Simulation summary

## IrZn₁₆Sn₁₅As₂₄N₈ [P1, #1]
r2SCAN results
volume: 21.5 Å³/atom

## ZnO2 [Pa-3]
HSE06 results
volume: 9.7 Å³/atom

## zinc-blende beryllium polonide
HSE06 results
volume: 24.9 Å³/atom

## ZrFeP [Pnma, #62], NM calculation
r2SCAN results
volume: 13.8 Å³/atom

## Sc₃Ni₆Sn₅ [Immm, #71]
r2SCAN results
volume: 16.9 Å³/atom

## La2Pd4Ga3 [Cmce]
r2SCAN results
volume: 19.2 Å³/atom

## Fe₇Ni₃ [C2/m, #12]
r2SCAN results
volume: 11.5 Å³/atom

## ordered Sc₁.₅Al₀.₅N [P6₃/mmc, #194]
r2SCAN+rVV10 results
volume: 14.4 Å³/atom

## PbHgS [P2₁/m, #11]
r2SCANh results
volume: 30.8 Å³/atom

## NaAlTe₂ [I4/mcm, #140]
r2SCANh results
volume: 29.3 Å³/atom

## Sm₃InC [Pm-3m, #221]
r2SCAN results
volume: 25.7 Å³/atom

## Y₆Bi₁₇CrO₃₆ [P1, #1]
r2SCANh results
volume: 16.9 Å³/atom